- Y2MnAlC (P4/mmm): r2SCAN R(450 nm) 50 %, R(550 nm) 49 %, R(633 nm) 48 %, R(650 nm) 47 %
- KCrOsO$_{6}$ (potassium chromium osmium oxide) (#149): HSE06 calculated minimum direct band gap 1.34 eV, calculated E$_{gap}$ with SO coupling 1.14 eV